DFT results

KSc5S6 (P-3m1)
functional: r²SCAN
modulus of elasticity in shear: 48 GPa
tensile modulus: 121 GPa

BaAl2O4 (P63/mcm)
functional: r²SCAN
modulus of elasticity in shear: 44 GPa
tensile modulus: 114 GPa

CsGaSe₃ (P2₁/c)
functional: r2SCAN+rVV10
modulus of elasticity in shear: 7 GPa
tensile modulus: 19 GPa

w-BN
functional: r²SCAN
modulus of elasticity in shear: 405 GPa
tensile modulus: 903 GPa
lab value: BN (cubic (c-BN), F-43m): shear modulus 405 GPa; BN (hexagonal, P63/mmc): Young's modulus 33.9 GPa (ceramic, 297 K, hot-pressed, 97% BN, perpendicular to molding pressure)

Mo₂TcGe₃Si₃ (Cmme)
functional: r²SCAN
modulus of elasticity in shear: 130 GPa
tensile modulus: 315 GPa

Ag5Fe4Ga3Se12 (P1)
functional: r²SCAN
modulus of elasticity in shear: 16 GPa
tensile modulus: 44 GPa

ZrTi3Si2 (Fmm2)
functional: r²SCAN
modulus of elasticity in shear: 101 GPa
tensile modulus: 245 GPa

ZnV₇O₁₇ (P-1)
functional: r2SCAN+U
modulus of elasticity in shear: 26 GPa
tensile modulus: 66 GPa

Be₇HgPo₈ (C2)
functional: r²SCAN
modulus of elasticity in shear: 29 GPa
tensile modulus: 74 GPa

Li₂GeSe₃ (Cmc2₁)
functional: r²SCAN
modulus of elasticity in shear: 13 GPa
tensile modulus: 33 GPa

WO₃ (P2₁/c)
functional: r2SCAN+U+rVV10
modulus of elasticity in shear: 59 GPa
tensile modulus: 128 GPa

CsGaTe₂ (C2/c)
functional: r2SCAN+rVV10
modulus of elasticity in shear: 6 GPa
tensile modulus: 17 GPa

Ru3GaGe2 (P212121)
functional: r²SCAN
modulus of elasticity in shear: 94 GPa
tensile modulus: 243 GPa

Li2Pt2Ga3Si (P-4m2)
functional: r²SCAN
modulus of elasticity in shear: 38 GPa
tensile modulus: 104 GPa

CaSiO₃ (C2/c)
functional: r²SCAN
modulus of elasticity in shear: 44 GPa
tensile modulus: 112 GPa

BaGeF₆ (R-3)
functional: r2SCAN+rVV10
modulus of elasticity in shear: 31 GPa
tensile modulus: 78 GPa